Simulation summary

1. Ge (germanium) (Fd-3m), substitutional Au on the Ge site at the 30° Shockley partial dislocation, Burgers vector 1/6⟨112⟩, line along ⟨110⟩, glide plane (111), core structure: glide set, with its core atoms paired along the line, one defect per 16.1 Å of line: dielectric-dependent r²SCAN hybrid on r²SCAN geometries (remark: the same calculation in r2SCAN missed its lab check in Si; an electronic state is unsure) binding energy to the dislocation in charge state -1 (positive = attractive) 1.38 eV
2. SiC (silicon carbide) (F-43m), Ta_Si at the Si core of the 90° Shockley partial dislocation, Burgers vector 1/6⟨112⟩, line along ⟨110⟩, glide plane (111), core structure: glide set, with the double-period reconstruction, one defect per 12.3 Å of line: DFT-r2SCAN (remark: this method missed its lab check in Si) binding energy to the dislocation in charge state +1 (positive = attractive) 0.90 eV